DFT results

Formula; Space group; System; Theory; Remark; Formation energy from the elements [eV per atom]; experimental value
Y3Sc2GaSe6; Cm; -; HSE06; -; -1.66; -
Y₃IrO; Cmcm; -; GAM; doubtful: it includes the strain energy of another functional's geometry; -1.15; -
Hf₂Si; P-62m; -; r²SCAN+SOC; -; -0.72; Hf2Si (I4/mcm): formation enthalpy -190 kJ/mol (298 K)
SnZnSe₂; P6₃mc; 2D sheet, 1-layer slab; r²SCAN+D3(BJ); -; -0.43; -